DFT results

crystal, space group, method, result, lab value
tetragonal Rb2MgBr4, No. 139, r²SCAN+rVV10, mean electron mass 0.36 m_e, -
monoclinic LiEu2RuO6, No. 14, r²SCAN, distance to the next valence band of its spin 0.00 eV, -
Ca3Ag4Sn4, Immm, r²SCAN, reflectance (450 nm) 48 %; reflectance (550 nm) 56 %; reflectance (633 nm) 61 %; reflectance (650 nm) 60 %, -
TbSF, P4/nmm, r²SCAN, shear modulus 62.8 GPa; Young's modulus 160 GPa; Poisson ratio 0.27; density 7.12 g/cm³; hydrostatic bulk modulus 117 GPa; universal anisotropy index 0.12, "density 7.04 g/cm³ (tetragonal PbFCl type, X-ray density)"
CrTa3(PO4)6, R3, r²SCAN+U, mean Bader charge (Cr) 2.06 e; mean Bader charge (Ta) 3.18 e; mean Bader charge (P) 3.92 e; mean Bader charge (O) -1.46 e, -
triclinic NaCu2HfCl8, No. 2, r²SCAN+rVV10 shifted to the HSE06 gap, computed onset above band gap 0.00 eV; onset of direct absorption at 10 per μm 1.02 eV; direct absorption at 589 nm 0.44 per μm; efficiency of an ideal solar cell 0.5 μm thick by direct absorption 21.6 %, -
triclinic Ni2MnSbO6, No. 1, r²SCAN+U, gap slope with pressure -2.6 meV/GPa; computed gap slope with log volume 0.49 eV; computed least direct gap slope with log volume -0.10 eV; log moment slope with log volume 0.21; hydrostatic bulk modulus 186 GPa, -
tetragonal HfPt2Cu, No. 123, r²SCAN, mean Bader basin volume (Hf) 11.7 Å³; mean Bader basin volume (Pt) 19.9 Å³; mean Bader basin volume (Cu) 11.5 Å³, -
tetragonal ordered LaPd2Sn0.5Ge1.5, No. 115, r²SCAN, volume 20 Å³/atom, -
monoclinic Rb2Nb3O5Cl7, No. 15, r²SCAN, volume 23 Å³/atom, -
LaPS4, I41/acd, r²SCAN+rVV10 shifted to the HSE06 gap, refractive index at 589 nm (across c) 2.41; refractive index at 589 nm (along c) 2.45, -
Rb8In11, R-3c, r²SCAN, "electrons per atom (filled shells, Rb 4p) 6.0; band centre from the Fermi level (filled shells, Rb 4p) -13.24 eV; electrons per atom (filled shells, In 5s) 1.3; band centre from the Fermi level (filled shells, In 5s) -5.07 eV; electrons per atom (filled shells, In 5p) 2.1; band centre from the Fermi level (filled shells, In 5p) -2.43 eV", -
hexagonal ordered Ba0.25Ca0.75S, No. 194, r²SCAN+rVV10, energy of formation -2.4 eV/atom, -
cubic V3AlH3, No. 223, r²SCAN, volume 9 Å³/atom, -
monoclinic Cs2MgCrBr6, No. 12, r²SCAN+U+rVV10, energy above hull 19 meV/atom; density 4.35 g/cm³, -
triclinic C18H28Cl4N4O10S2Zn, No. 2, r²SCAN+rVV10, shear modulus 4.8 GPa; Young's modulus 13.0 GPa; Poisson ratio 0.35; density 1.81 g/cm³; hydrostatic bulk modulus 12.9 GPa; universal anisotropy index 4.6, -